trigonal YGaGe in P3m1, (112̄0) slab, thickness t = 8.2 Å by r2SCAN (remark: doubtful: the cells may differ in a second way, such as a distortion that only some of them made, so their differences needn't come from the stated change) -> surface energy 0.94 J/m²
CaCoF4 in I41/a by r2SCAN+rVV10 -> magnetic moment 0.50 μB per atom
Zr3RuRh2 in P-3m1, Ti substituting for Zr (next to 5 Rh and 3 Ru), 1 in 18 by r2SCAN -> density of states within about 0.4 eV of the Fermi level 0.858 states/eV per atom
triclinic Ga₇BAs₄Sb₄ in P1, Ge(As) defect (site 1 of 4), site fraction 1/8 by PBEsol -> calculated gap between filled and empty levels 0.000 eV
tetragonal YRu₄Sn₆ in I4̄2m, (001) slab, thickness t = 4.9 Å by HSE06 -> work function 4.60 eV
tetragonal Ca₂BeN₂ in I4/mmm, (100) slab, thickness t = 5.3 Å by PBEsol -> surface energy 1.64 J/m²
CrB-type NbB in Cmcm, Pt(Nb) defect, site fraction 1/14 by r2SCAN+D3(BJ)+SOC -> density of states within about 0.4 eV of the Fermi level 0.294 states/eV per atom
MgHfZn2 in Fm-3m, (110) surface, 6.9 Å film by r2SCAN+SOC -> work function 4.50 eV
monoclinic Mg₂Pb₃S₄Se in C2/m, neutral Mg(Pb) defect (next to 3 S and 3 Se), 30-atom supercell by HSE06 -> calculated widest gap near the Fermi level 1.693 eV, calculated gap between filled and empty levels 1.693 eV
hexagonal Zr₃Ti₂Ir₃ in P6₃/mcm, Fe(Ir) defect, 16.7% Fe doping by LDA -> density of states within about 0.4 eV of the Fermi level 1.018 states/eV per atom
MoCu in P4/mmm, (110) surface, 7.2 Å film by PBEsol -> work function 4.38 eV
monoclinic Sc₆Mn₃AlGa₂C₃ in C2/m by WC (remark: doubtful: it includes the strain energy of another functional's geometry) -> energy of mixing from Sc2MnGaC and Sc2MnAlC in the P4/mmm structure -0.946 meV/atom
hexagonal PdAuAg₆ in P6̄m2 by r2SCAN -> density of states within about 0.4 eV of the Fermi level 0.249 states/eV per atom
hexagonal YSeF in P6₃/mmc, (101̄0) slab, thickness t = 10.5 Å by HISS+SOC (remark: doubtful: it includes the strain energy of another functional's geometry) -> surface energy 0.95 J/m²
monoclinic Ca₂Rh₂Sb in C2/c, (100) slab, thickness t = 14.4 Å by optPBE-vdW (remark: doubtful: it includes the strain energy of another functional's geometry) -> surface energy 1.17 J/m²
triclinic Cs₂Al₂As₂O₉ in P1̄, Si(As) defect, site fraction 1/4 by HSE06 -> calculated widest gap near the Fermi level 3.298 eV, calculated gap between filled and empty levels 2.648 eV, net spin moment of the cell 1 μB, largest spin moment on one atom 0.713 μB
γ-PbGe₄O₉, neutral Vac(Ge) defect (site 1 of 3), 28-atom supercell by PBEsol -> calculated widest gap near the Fermi level 1.931 eV, calculated gap between filled and empty levels 0.000 eV
trigonal CsTiO₆I in P312, neutral Oᵢ defect, 27-atom simulation cell, with respect to the elemental phases by r2SCAN+D3(BJ) -> formation energy 0.88 eV
tetragonal TiCuAl₆ in P4/mmm, neutral Bᵢ defect, 32-atom simulation cell, with respect to the elemental phases by PET-OMat-S (machine-learned potential) -> formation energy 0.72 eV
SrAu2Cu in R-3m, (11-20) surface, 11.1 Å film by WC -> calculated band gap 0.00 eV
cubic PuGe₃ in Pm3̄m, (111) slab, thickness t = 7.2 Å by PBEsol+D3(BJ) (remark: not the ground state) -> magnetic moment 1.33 μB per atom
Ti2WGe2 in P4/mbm by r2SCAN+SOC (remark: doubtful: it includes the strain energy of another functional's geometry) -> formation energy -0.51 eV per atom
tetragonal MgPd₈ in I4/mmm, (100) slab, thickness t = 16.5 Å by r2SCAN -> density of states within about 0.2 eV of the Fermi level 1.242 states/eV per atom
rhombohedral Cu₂MoCl₆ in R3̄, nanosheet, 1 monolayer by LDA (remark: doubtful: it includes the strain energy of another functional's geometry) -> formation energy -0.79 eV per atom